Q: What does GGA-PBEsol give for Al5P2AsSb2 (space group I-4m2, No. 119)?
A: The lowest optical phonon at the zone centre (negative if imaginary) is 51.25 cm⁻¹.

Task: estimate the r²SCAN result for Ag2CdSiS4 (space group Pmn21, No. 31) (-0.8% biaxial strain in the (010) plane).
Answer: lowest optical phonon at the zone centre (negative if imaginary) 30.47 cm⁻¹

Task: estimate the HSE result for La2YO3 (space group P-3m1, No. 164) (+1.2% biaxial strain in the (0001) plane).
Answer: lowest optical phonon at the zone centre (negative if imaginary) 106.7 cm⁻¹

Task: estimate the r²SCAN result for Ti2AgCu (space group P4mm, No. 99) (on the lattice of Hf2AgCu).
Answer: lowest optical phonon at the zone centre (negative if imaginary) 104.9 cm⁻¹

Task: estimate the optPBE-vdW result for CdAs2 (space group I4122, No. 98) (-1.5% biaxial strain in the (110) plane).
Answer: lowest optical phonon at the zone centre (negative if imaginary) 41.84 cm⁻¹

Task: estimate the PET-OMat-S (machine-learned potential) result for CdHg3ZnS5 (space group R3m) (at 0.5 GPa).
Answer: lowest optical phonon at the zone centre (negative if imaginary) 21.11 cm⁻¹

Q: What does GGA-PBEsol give for Sb2Se3 (space group R-3c, No. 167)?
A: The lowest optical phonon at the zone centre (negative if imaginary) is 23.25 cm⁻¹.

Task: estimate the HSE result for Hf2Zr2CN3 (space group P4mm, No. 99).
Answer: lowest optical phonon at the zone centre (negative if imaginary) 116.8 cm⁻¹